DFT results

compound  space group  case  functional  result
spinel MnIn₂O₄  -  +1.5% biaxial strain in the (001) plane  AM05+U  largest spin moment on one atom 4.596 μB
enargite-type copper thiophosphate  -  +4.5% shear strain between [100] and [001]  PBE0  theoretical band gap 2.89 eV
GeSi5  P3m1  +0.75% biaxial strain in the (0001) plane  Tersoff (force field)  lowest optical phonon at the zone centre (negative if imaginary) 115.3 cm⁻¹
Ga  Cmce  +2% uniaxial strain along [010], other dimensions held  DFT (PBEsol)  lowest optical phonon at the zone centre (negative if imaginary) 67.48 cm⁻¹